Simulation summary

Zn2In3 (space group P6_3/mmc), Cd_In defect (10-fold site), sublattice concentration 1/18 by DFT (r2SCAN) → length of lattice vector a 4.481 Å, lattice parameter c 12.85 Å, average bond length at the dopant site (10 nearest neighbors) 3.083 Å, change in average atomic volume -0.602 %
Li7TaO6 (space group R3), Al substituting for Li (site 1 of 3), 1 in 14 by DFT-PBEsol → energy of substitution 3.22 eV
ScZr5N6 (space group C2/m) by DFT-PBEsol → atomic volume 11.7 Å³ per atom
copper indium sulfide(100) slab (space group Pnma), thickness t = 19.2 Å by DFT (r2SCAN) → E_surf 0.38 J/m²